First-principles data

Calculations on orthorhombic AlSiTi (#63) with DFT (PBEsol) yield an intrinsic resistivity at 300 K of 15.3 μΩ·cm.

With DFT (r2SCAN), we obtain for rhombohedral AuCs₂I (#166) (remark: without LO-TO splitting) a highest Γ-point phonon frequency of 65 1/cm.